DFT results

triclinic AuLu3O6 in P-1 | GGA-PBEsol | B_0 164 GPa
monoclinic AsPS4Ti4 in P2/m | HSE06+D3(BJ) | B_0 70 GPa
Na2PtS2 in Immm | MACE-MPA-0+D3(BJ) (machine-learned potential) | B_0 52 GPa
tetragonal HgMg3O4 in P4/nmm | GGA-PBEsol | B_0 143 GPa